DFT results

isolated slab with 2 metal-atom layers built from bulk ferroelectric Pca21 HfO₂ in the (001) orientation, 26 Å² surface cell, each face with 2 O replaced at 2 F per O, polar along [001], faces identified by polarization as cut by r2SCAN+rVV10 (remark: not checked against measurements; the film left that phase as it relaxed, and what it became depends on the search) → effective coordination number (ECN) in cation layer 1, counting from the positively polarised face 6.9, effective coordination number (ECN) in cation layer 2, counting from the positively polarised face 6.9
free-standing Hf₀.₅Zr₀.₅O₂ slab (parent phase: non-polar orthorhombic Pbcn, orientation: (011), cation layers: 5), 4.9 x 5.7 x 5.2 Å reference cell for hkl, interleaved Hf and Zr planes, uncovered surfaces by r2SCAN+rVV10 (remark: not checked against measurements; it may have no barrier to the lower form; only metastable) → eff. coordination no., cation layer 1 from the higher-vacuum-level side 4.3, eff. coordination no., cation layer 2 from the higher-vacuum-level side 5.5, eff. coordination no., cation layer 3 from the higher-vacuum-level side 5.7, eff. coordination no., cation layer 4 from the higher-vacuum-level side 5.5, eff. coordination no., cation layer 5 from the higher-vacuum-level side 4.4
unsupported 4-cation-layer ZrO₂ (110) slab cleaved from the monoclinic P21/c phase, bare surfaces by r2SCAN+rVV10 (remark: not checked against measurements) → effective coordination number (ECoN) of cation layer 1, counted from the surface (average of the two surfaces) 5.3, effective coordination number (ECoN) of cation layer 2, counted from the surface (average of the two surfaces) 6.3